According to r²SCAN+rVV10, orthorhombic InS (110) (remark: perhaps lowered by a distortion) has a surface energy of 0.66 J m⁻². According to r2SCAN meta-GGA, tetragonal La₈Pd₉Se₁₂ (211) (#122) (remark: may be polar) has a surface energy of 0.72 J m⁻². According to r²SCAN+rVV10, rhombohedral SrPbTe₂ (10-14) (#166) has a surface energy of 0.38 J m⁻². According to r2SCAN meta-GGA, tetragonal Rh₂ZnTe (112) (#139) has a surface energy of 0.41 J m⁻².